Q: What does r2SCAN with spin–orbit coupling give for B20 AlPd (remark: not checked against measurements)?
A: The ballistic conductance per area (across the (001) plane) is 0.402 ×10¹⁵ S/m², the ballistic conductance per area (across the (110) plane) is 0.394 ×10¹⁵ S/m², the ballistic conductance per area (across the (111) plane) is 0.406 ×10¹⁵ S/m² and the ballistic conductance per area (mean over all planes) is 0.402 ×10¹⁵ S/m².

Q: What does PBEsol give for L10 TiGa [P4/mmm] (remark: not checked against measurements)?
A: The ballistic conductance per area (across the (001) plane) is 0.644 ×10¹⁵ S/m², the ballistic conductance per area (across the (100) plane) is 0.806 ×10¹⁵ S/m², the ballistic conductance per area (across the (110) plane) is 0.867 ×10¹⁵ S/m², the ballistic conductance per area (across the (101) plane) is 0.780 ×10¹⁵ S/m², the ballistic conductance per area (across the (111) plane) is 0.844 ×10¹⁵ S/m² and the ballistic conductance per area (mean over all planes) is 0.795 ×10¹⁵ S/m².

Task: estimate the LAK result for rhodplumsite (Pb₂Rh₃S₂) (cell and coordinates from the r²SCAN meta-GGA).
Answer: ballistic conductance per area (across the (0001) plane) 0.281 ×10¹⁵ S/m², ballistic conductance per area (across the (10-10) plane) 0.330 ×10¹⁵ S/m², ballistic conductance per area (across the (11-20) plane) 0.329 ×10¹⁵ S/m² and ballistic conductance per area (across the (10-11) plane) 0.332 ×10¹⁵ S/m²

Task: estimate the LAK result for Al₃C₄Y₅ [P4/mbm] (cell and coordinates from the r²SCAN meta-GGA).
Answer: ballistic conductance per area (across the (001) plane) 0.254 ×10¹⁵ S/m², ballistic conductance per area (across the (100) plane) 0.189 ×10¹⁵ S/m², ballistic conductance per area (across the (110) plane) 0.200 ×10¹⁵ S/m², ballistic conductance per area (across the (101) plane) 0.252 ×10¹⁵ S/m² and ballistic conductance per area (across the (111) plane) 0.250 ×10¹⁵ S/m²

Q: What does r2SCAN give for Cu₂Si₂Y [I4/mmm] (cell and coordinates from the r²SCAN meta-GGA)?
A: The ballistic conductance per area (across the (001) plane) is 0.482 ×10¹⁵ S/m², the ballistic conductance per area (across the (100) plane) is 0.459 ×10¹⁵ S/m², the ballistic conductance per area (across the (110) plane) is 0.434 ×10¹⁵ S/m², the ballistic conductance per area (across the (101) plane) is 0.466 ×10¹⁵ S/m² and the ballistic conductance per area (across the (111) plane) is 0.441 ×10¹⁵ S/m².

Q: What does r2SCAN give for In₄IrSr [Pmma] (relaxed using the r2SCAN functional, b the shortest axis and a the longest)?
A: The ballistic conductance per area (across the (001) plane) is 0.197 ×10¹⁵ S/m², the ballistic conductance per area (across the (100) plane) is 0.207 ×10¹⁵ S/m², the ballistic conductance per area (across the (010) plane) is 0.297 ×10¹⁵ S/m², the ballistic conductance per area (across the (110) plane) is 0.291 ×10¹⁵ S/m², the ballistic conductance per area (across the (101) plane) is 0.211 ×10¹⁵ S/m² and the ballistic conductance per area (across the (011) plane) is 0.286 ×10¹⁵ S/m².

Q: What does HSE06 give for SrAuCd [Pnma] (r2SCAN structure, axes b < a < c)?
A: The ballistic conductance per area (across the (001) plane) is 0.363 ×10¹⁵ S/m², the ballistic conductance per area (across the (100) plane) is 0.358 ×10¹⁵ S/m², the ballistic conductance per area (across the (010) plane) is 0.441 ×10¹⁵ S/m², the ballistic conductance per area (across the (110) plane) is 0.457 ×10¹⁵ S/m², the ballistic conductance per area (across the (101) plane) is 0.362 ×10¹⁵ S/m² and the ballistic conductance per area (across the (011) plane) is 0.442 ×10¹⁵ S/m².

Task: estimate the r2SCAN result for IrSn₄ [Ccce] (DFT-r2SCAN optimised structure, c0 < a0 < b0).
Answer: ballistic conductance per area (across the (111) plane) 0.405 ×10¹⁵ S/m²

Q: What does r2SCAN give for Ti6O [P-31c] (r2SCAN structure)?
A: The ballistic conductance per area (across the (0001) plane) is 0.333 ×10¹⁵ S/m², the ballistic conductance per area (across the (10-10) plane) is 0.295 ×10¹⁵ S/m², the ballistic conductance per area (across the (11-20) plane) is 0.296 ×10¹⁵ S/m² and the ballistic conductance per area (across the (10-11) plane) is 0.300 ×10¹⁵ S/m².

Q: What does r2SCAN give for Pb₃SnZr₅ [P6₃/mcm] (cell and coordinates from the r²SCAN meta-GGA)?
A: The ballistic conductance per area (across the (0001) plane) is 0.414 ×10¹⁵ S/m², the ballistic conductance per area (across the (10-10) plane) is 0.244 ×10¹⁵ S/m², the ballistic conductance per area (across the (11-20) plane) is 0.246 ×10¹⁵ S/m² and the ballistic conductance per area (across the (10-11) plane) is 0.372 ×10¹⁵ S/m².

Task: estimate the HSE06 result for trigonal BaSi₂ [P3̄m1] (cell and coordinates from the r²SCAN meta-GGA).
Answer: ballistic conductance per area (across the (0001) plane) 0.218 ×10¹⁵ S/m², ballistic conductance per area (across the (10-10) plane) 0.245 ×10¹⁵ S/m², ballistic conductance per area (across the (11-20) plane) 0.244 ×10¹⁵ S/m² and ballistic conductance per area (across the (10-11) plane) 0.232 ×10¹⁵ S/m²

Q: What does r2SCAN give for CsCl-type PdSc (cell and coordinates from the r²SCAN meta-GGA)?
A: The ballistic conductance per area (across the (001) plane) is 0.845 ×10¹⁵ S/m², the ballistic conductance per area (across the (110) plane) is 0.961 ×10¹⁵ S/m² and the ballistic conductance per area (across the (111) plane) is 1.02 ×10¹⁵ S/m².

Q: What does r2SCAN give for Al₃CaPd₂ [P6/mmm] (cell and coordinates from the r²SCAN meta-GGA)?
A: The ballistic conductance per area (across the (0001) plane) is 0.485 ×10¹⁵ S/m², the ballistic conductance per area (across the (10-10) plane) is 0.360 ×10¹⁵ S/m², the ballistic conductance per area (across the (11-20) plane) is 0.353 ×10¹⁵ S/m² and the ballistic conductance per area (across the (10-11) plane) is 0.491 ×10¹⁵ S/m².

Task: estimate the HSE06 result for AlB2-type CaGa2 [P6/mmm] (r2SCAN structure) (remark: the lattice has imaginary phonons at 295 K in one or more functionals).
Answer: ballistic conductance per area (across the (0001) plane) 0.487 ×10¹⁵ S/m², ballistic conductance per area (across the (10-10) plane) 0.437 ×10¹⁵ S/m², ballistic conductance per area (across the (11-20) plane) 0.439 ×10¹⁵ S/m² and ballistic conductance per area (across the (10-11) plane) 0.459 ×10¹⁵ S/m²

Task: estimate the LAK result for Zr3Al4C6 [R-3m] (r2SCAN structure).
Answer: ballistic conductance per area (across the (0001) plane) 0.0714 ×10¹⁵ S/m², ballistic conductance per area (across the (10-10) plane) 0.229 ×10¹⁵ S/m², ballistic conductance per area (across the (11-20) plane) 0.234 ×10¹⁵ S/m² and ballistic conductance per area (across the (10-11) plane) 0.229 ×10¹⁵ S/m²

Task: estimate the r2SCAN result for face-centered cubic Rh (cell and coordinates from the r²SCAN meta-GGA).
Answer: ballistic conductance per area (across the (001) plane) 2.38 ×10¹⁵ S/m², ballistic conductance per area (across the (110) plane) 2.32 ×10¹⁵ S/m² and ballistic conductance per area (across the (111) plane) 2.21 ×10¹⁵ S/m²

Q: What does LAK give for GaPd₂Y [Pnma] (r2SCAN-optimized geometry, lattice parameters a > b > c)?
A: The ballistic conductance per area (across the (001) plane) is 0.367 ×10¹⁵ S/m², the ballistic conductance per area (across the (100) plane) is 0.376 ×10¹⁵ S/m², the ballistic conductance per area (across the (010) plane) is 0.568 ×10¹⁵ S/m², the ballistic conductance per area (across the (110) plane) is 0.498 ×10¹⁵ S/m², the ballistic conductance per area (across the (101) plane) is 0.374 ×10¹⁵ S/m² and the ballistic conductance per area (across the (011) plane) is 0.463 ×10¹⁵ S/m².

Task: estimate the r2SCAN result for GeRhSc [Pnma] (structure optimized with r2SCAN, axes chosen so that c > a > b).
Answer: ballistic conductance per area (across the (001) plane) 0.244 ×10¹⁵ S/m², ballistic conductance per area (across the (100) plane) 0.228 ×10¹⁵ S/m², ballistic conductance per area (across the (010) plane) 0.324 ×10¹⁵ S/m², ballistic conductance per area (across the (110) plane) 0.301 ×10¹⁵ S/m², ballistic conductance per area (across the (101) plane) 0.256 ×10¹⁵ S/m² and ballistic conductance per area (across the (011) plane) 0.320 ×10¹⁵ S/m²

Q: What does HSE06 give for OZr₃ [R3̄c] (cell and coordinates from the r²SCAN meta-GGA)?
A: The ballistic conductance per area (across the (0001) plane) is 0.282 ×10¹⁵ S/m², the ballistic conductance per area (across the (10-10) plane) is 0.149 ×10¹⁵ S/m², the ballistic conductance per area (across the (11-20) plane) is 0.146 ×10¹⁵ S/m² and the ballistic conductance per area (across the (10-11) plane) is 0.168 ×10¹⁵ S/m².

Task: estimate the r2SCAN result for GaLi₂Pd [F4̄3m] (cell and coordinates from the r²SCAN meta-GGA).
Answer: ballistic conductance per area (across the (001) plane) 0.935 ×10¹⁵ S/m², ballistic conductance per area (across the (110) plane) 0.887 ×10¹⁵ S/m² and ballistic conductance per area (across the (111) plane) 0.904 ×10¹⁵ S/m²

Q: What does PBEsol give for cubic Pt₃Zr (cell and coordinates from the r²SCAN meta-GGA)?
A: The ballistic conductance per area (across the (001) plane) is 0.112 ×10¹⁵ S/m², the ballistic conductance per area (across the (110) plane) is 0.123 ×10¹⁵ S/m² and the ballistic conductance per area (across the (111) plane) is 0.127 ×10¹⁵ S/m².

Task: estimate the PBEsol result for BaMo₃Se₃ [P6₃/m] (cell and coordinates from the r²SCAN meta-GGA).
Answer: ballistic conductance per area (across the (0001) plane) 0.368 ×10¹⁵ S/m², ballistic conductance per area (across the (10-10) plane) 0.114 ×10¹⁵ S/m², ballistic conductance per area (across the (11-20) plane) 0.113 ×10¹⁵ S/m² and ballistic conductance per area (across the (10-11) plane) 0.343 ×10¹⁵ S/m²

Task: estimate the LAK result for LaOsSi₃ [I4mm] (cell and coordinates from the r²SCAN meta-GGA).
Answer: ballistic conductance per area (across the (001) plane) 0.521 ×10¹⁵ S/m², ballistic conductance per area (across the (100) plane) 0.369 ×10¹⁵ S/m², ballistic conductance per area (across the (110) plane) 0.356 ×10¹⁵ S/m², ballistic conductance per area (across the (101) plane) 0.399 ×10¹⁵ S/m² and ballistic conductance per area (across the (111) plane) 0.375 ×10¹⁵ S/m²

Task: estimate the RPBE result for Os2Al3 [I4/mmm] (remark: not checked against measurements).
Answer: ballistic conductance per area (across the (001) plane) 0.226 ×10¹⁵ S/m², ballistic conductance per area (across the (100) plane) 0.537 ×10¹⁵ S/m², ballistic conductance per area (across the (110) plane) 0.565 ×10¹⁵ S/m², ballistic conductance per area (across the (101) plane) 0.528 ×10¹⁵ S/m², ballistic conductance per area (across the (111) plane) 0.561 ×10¹⁵ S/m² and ballistic conductance per area (mean over all planes) 0.472 ×10¹⁵ S/m²

Task: estimate the LAK result for A15 AsV₃ (cell and coordinates from the r²SCAN meta-GGA).
Answer: ballistic conductance per area (across the (001) plane) 0.287 ×10¹⁵ S/m², ballistic conductance per area (across the (110) plane) 0.297 ×10¹⁵ S/m² and ballistic conductance per area (across the (111) plane) 0.303 ×10¹⁵ S/m²

Q: What does r2SCAN with spin–orbit coupling give for Mg2Rh [I4/mmm] (r2SCAN structure)?
A: The ballistic conductance per area (across the (001) plane) is 0.639 ×10¹⁵ S/m², the ballistic conductance per area (across the (100) plane) is 0.558 ×10¹⁵ S/m², the ballistic conductance per area (across the (110) plane) is 0.490 ×10¹⁵ S/m², the ballistic conductance per area (across the (101) plane) is 0.550 ×10¹⁵ S/m² and the ballistic conductance per area (across the (111) plane) is 0.510 ×10¹⁵ S/m².

Task: estimate the r2SCAN result for CoGa₅Lu [P4/mmm] (cell and coordinates from the r²SCAN meta-GGA).
Answer: ballistic conductance per area (across the (001) plane) 0.334 ×10¹⁵ S/m², ballistic conductance per area (across the (100) plane) 0.484 ×10¹⁵ S/m², ballistic conductance per area (across the (110) plane) 0.523 ×10¹⁵ S/m², ballistic conductance per area (across the (101) plane) 0.465 ×10¹⁵ S/m² and ballistic conductance per area (across the (111) plane) 0.497 ×10¹⁵ S/m²

Task: estimate the r2SCAN result for LaOs₂ [P6₃/mmc] (cell and coordinates from the r²SCAN meta-GGA).
Answer: ballistic conductance per area (across the (0001) plane) 0.525 ×10¹⁵ S/m², ballistic conductance per area (across the (10-10) plane) 0.606 ×10¹⁵ S/m², ballistic conductance per area (across the (11-20) plane) 0.615 ×10¹⁵ S/m² and ballistic conductance per area (across the (10-11) plane) 0.625 ×10¹⁵ S/m²

Task: estimate the r2SCAN with spin–orbit coupling result for NiAs-type BiPt [P6₃/mmc] (cell and coordinates from the r²SCAN meta-GGA).
Answer: ballistic conductance per area (across the (0001) plane) 0.622 ×10¹⁵ S/m², ballistic conductance per area (across the (10-10) plane) 0.723 ×10¹⁵ S/m², ballistic conductance per area (across the (11-20) plane) 0.742 ×10¹⁵ S/m² and ballistic conductance per area (across the (10-11) plane) 0.693 ×10¹⁵ S/m²

Q: What does PBEsol give for TaNiAs [Pnma] (r2SCAN structure, axes b < a < c)?
A: The ballistic conductance per area (across the (111) plane) is 0.155 ×10¹⁵ S/m².

Task: estimate the r2SCAN result for gamma''-NbNi3 [I4/mmm] (r2SCAN structure).
Answer: ballistic conductance per area (across the (001) plane) 0.471 ×10¹⁵ S/m², ballistic conductance per area (across the (100) plane) 0.573 ×10¹⁵ S/m², ballistic conductance per area (across the (110) plane) 0.630 ×10¹⁵ S/m², ballistic conductance per area (across the (101) plane) 0.556 ×10¹⁵ S/m² and ballistic conductance per area (across the (111) plane) 0.611 ×10¹⁵ S/m²

Q: What does r2SCAN with spin–orbit coupling give for C₅Y₄ [Pbam] (DFT-r2SCAN optimised structure, c0 < a0 < b0)?
A: The ballistic conductance per area (across the (111) plane) is 0.392 ×10¹⁵ S/m².